DFT results

| crystal | method | remark | result |
|---|---|---|---|
| K on SiGe(110) | r²SCAN with HSE06 band edges | - | Schottky barrier to the conduction band 0.793 eV; Schottky barrier to the valence band 0.241 eV |
| rosiaite-type PbSb₂O₆(101̄1)/rhombohedral MgB₉N(101̄1) stack | r²SCAN+rVV10 | - | work of interfacial separation 2.85 J m-2; shortest film–substrate distance 1.44 Å; interface dipole 0.256 eV |
| Ga₀.₀₆₂₅In₀.₉₃₇₅As/In₀.₃₁₂₅Al₀.₆₈₇₅As₀.₃₁₂₅Sb₀.₆₈₇₅ heterojunction on a (001) In₀.₆₂₅Al₀.₃₇₅As substrate | HSE06+SOC | - | Ec(In₀.₃₁₂₅Al₀.₆₈₇₅As₀.₃₁₂₅Sb₀.₆₈₇₅) - Ec(In₀.₉₃₇₅Ga₀.₀₆₂₅As) 1.21 eV; Ev(In₀.₉₃₇₅Ga₀.₀₆₂₅As) - Ev(In₀.₃₁₂₅Al₀.₆₈₇₅As₀.₃₁₂₅Sb₀.₆₈₇₅) -0.298 eV; calculated Eg(In₀.₉₃₇₅Ga₀.₀₆₂₅As) 0.341 eV; calculated Eg(In₀.₃₁₂₅Al₀.₆₈₇₅As₀.₃₁₂₅Sb₀.₆₈₇₅) 1.25 eV |
| Ir(001) on HfSiO4(101) (zircon structure) | r²SCAN+rVV10 | this method failed a lab check: a work of adhesion's change between two substrates | work of separation (WoS) 1.87 J m-2; min(W_sep, 2γ_metal) 1.87 J m-2; equilibrium contact angle 118 degrees |
| cubic RbBr(110)/rhombohedral Al₂O₃(011̄2) heterojunction | r²SCAN+rVV10 with HSE06 band edges | - | Ev(RbBr) - Ev(Al₂O₃) 0.701 eV; Ec(RbBr) - Ec(Al₂O₃) -2.13 eV |
| Cd₀.₃₁₂₅Zn₀.₆₈₇₅Se/Mg₀.₂₅Cd₀.₇₅Se heterojunction on a (001) CdS₀.₈₁₂₅Se₀.₁₈₇₅ substrate | HSE06+SOC | - | Ec(Cd₀.₇₅Mg₀.₂₅Se) - Ec(Zn₀.₆₈₇₅Cd₀.₃₁₂₅Se) -0.172 eV; Ev(Zn₀.₆₈₇₅Cd₀.₃₁₂₅Se) - Ev(Cd₀.₇₅Mg₀.₂₅Se) 0.191 eV; calculated Eg(Zn₀.₆₈₇₅Cd₀.₃₁₂₅Se) 1.80 eV; calculated Eg(Cd₀.₇₅Mg₀.₂₅Se) 1.81 eV |
| orthorhombic Ca₂SnO₄(010)/hexagonal GaN(0001)A stack | r²SCAN+rVV10 | - | work of interfacial separation 2.72 J m-2; shortest film–substrate distance 1.88 Å; interface dipole -1.07 eV |
| P63/mmc Ti(0001) on Fm-3m Rb2O(111) | r²SCAN+rVV10 with HSE06 band edges | this method failed a lab check: a barrier's change between two metals on one substrate | Schottky barrier to the conduction band 2.01 eV; Schottky barrier to the valence band 0.741 eV |
| BaSi in contact with SiGe(110) | r²SCAN with HSE06 band edges | - | Schottky barrier to the conduction band 0.685 eV; Schottky barrier to the valence band 0.349 eV |
| Pbca HfO2(010) on P21/c La2Si2O7(011) | r²SCAN+rVV10 with HSE06 band edges | - | Ev(HfO₂) - Ev(La₂Si₂O₇) -1.99 eV; Ec(HfO₂) - Ec(La₂Si₂O₇) -2.93 eV |
| P3121 BeF2(10-10) on R-3c InBO3(10-14) | r²SCAN+rVV10 with HSE06 band edges | - | Ev(BeF₂) - Ev(InBO₃) -2.76 eV; Ec(BeF₂) - Ec(InBO₃) 3.55 eV |
| Pmc21 AlGaN2(100) [wurtzite (11-20)] on P21 HfZrO4(10-2) [ferroelectric hafnia (210)] | r²SCAN+rVV10 | - | work of interfacial separation 2.03 J m-2; shortest film–substrate distance 1.81 Å; interface dipole 0.356 eV |